At the r²SCAN level, MgRuAl11 (space group C2/m) shows a g(E_F) of 0.42 per eV per atom.
According to r²SCAN, A15 Ta3Au has a g(E_F) of 1.47 per eV per atom.
At the r²SCAN level, Nb2MnFe5B2 (space group P4/mbm, #127) shows a g(E_F) of 0.68 per eV per atom.
According to r²SCAN, Y2Ag5Al5 (space group Pmmm, #47) has a g(E_F) of 0.28 per eV per atom.
According to r²SCAN, Mg4IrIn (space group C2/c, #15) has a g(E_F) of 0.35 per eV per atom.
According to r²SCAN, L21 Cu2ZrAl has a g(E_F) of 0.30 per eV per atom.
At the r²SCAN level, ZrTi5Rh6 (space group Cmmm) shows a g(E_F) of 0.78 per eV per atom.
According to r2SCAN+rVV10, KAmSe4 (space group P4/nbm, #125) has a g(E_F) of 0.32 per eV per atom.
According to r²SCAN, Sc2PdGa2 (space group C2/m, #12) has a g(E_F) of 0.53 per eV per atom.
At the r²SCAN level, ScRhCuSi2 (space group I-4m2, #119) shows a g(E_F) of 0.60 per eV per atom.
At the r²SCAN level, Rh5AuAl4 (space group P4/mmm, #123) shows a g(E_F) of 0.30 per eV per atom.
According to r²SCAN, LaPd2Ag (space group Pmmn, #59) has a g(E_F) of 0.42 per eV per atom.
At the r²SCAN level, PtCuAuZn (space group Pmmm) shows a g(E_F) of 0.19 per eV per atom.
According to r²SCAN, Sr2IrZn2 (space group C2/m) has a g(E_F) of 0.46 per eV per atom.
At the r²SCAN level, Ta2Mn4Al3C3 (space group C2/c, #15) shows a g(E_F) of 0.41 per eV per atom.
According to r²SCAN, Fe2ZrGe (space group Fm-3m, #225) has a g(E_F) of 0.69 per eV per atom.
According to r²SCAN, Zr4RuN2 (space group Cmcm, #63) has a g(E_F) of 0.48 per eV per atom.
According to r²SCAN, Ca3Ni2Pt7 (space group R-3m, #166) has a g(E_F) of 0.47 per eV per atom.
According to r²SCAN, ScCoAl3 (space group Pnma, #62) has a g(E_F) of 0.42 per eV per atom.
At the r²SCAN level, Ba6Ni25S27 (space group Pm-3m, #221) shows a g(E_F) of 0.72 per eV per atom.
According to r²SCAN, MgNi2Ga2 (space group P-3m1, #164) has a g(E_F) of 0.43 per eV per atom.
According to r²SCAN, Sc2Mg2Ni3 (space group R-3m) has a g(E_F) of 0.57 per eV per atom.
At the r2SCAN+U level, SrLaFe2O6 (space group R32) shows a g(E_F) of 0.10 per eV per atom.
According to r²SCAN, ErAgSi (space group P-62m, #189) has a g(E_F) of 0.13 per eV per atom.